Al(CH3)2Cl on Cu(111)
functional: detailed balance with unit sticking on optB88-vdW//rev-vdW-DF2
remark: the same calculation in rev-vdW-DF2 missed its lab check on binding energies
log10 k_des(200 °C) in s⁻¹: 6.1
log10 k_des(300 °C) in s⁻¹: 7.9
log10 k_des(400 °C) in s⁻¹: 9.2

SiOCH model surface of methylated a-SiO2 (2.8 Si-CH3/nm², 1.4 OH/nm²), reaction O-H* + HfCp2Cl2 → O-Hf(C5H5)Cl2* + CpH (HfCp2Cl2 = dichlorobis(cyclopentadienyl)hafnium), surface cell area 1.45 nm², p = 10 Pa
functional: transition-state theory on rev-vdW-DF2//r²SCAN+rVV10
remark: this method missed its lab check on sticking probabilities; a lower path may exist; one patch of a glass that a learned potential made; the slab may have a lower form; with estimated vibrations
lg(r_net / s⁻¹) per site, competing pathways excluded, T = 150 °C: -7.4
lg(r_net / s⁻¹) per site, competing pathways excluded, T = 250 °C: -6.5
lg(r_net / s⁻¹) per site, competing pathways excluded, T = 350 °C: -5.9
lg(r_net / s⁻¹) per site, competing pathways excluded, T = 450 °C: -5.4

formation of [As(C2H3O2)(OH)2] and H2O from [As(OH)3] and C2H4O2 in aqueous solution, ligand, in any protonation state: acetate
functional: r²SCAN-D4/SMD//B3LYP-D4 with no outer waters
remark: not checked against measurements, and ωB97M-V/SMD's mean absolute error on binding constants is 8.1 log units
decimal logarithm of the equilibrium constant K at 25 °C: -3.1

P/NiSi(010) (Ni–Si-terminated surface), axes b < a < c, 1.7 P atoms/nm², most stable site
functional: rev-vdW-DF2
perpendicular height of phosphorus measured from the outermost atoms of the clean surface: 1.27 Å
P–Si nearest-neighbour distance: 2.22 Å
P–Ni nearest-neighbour distance: 2.26 Å
Bader effective charge of P: -0.85 e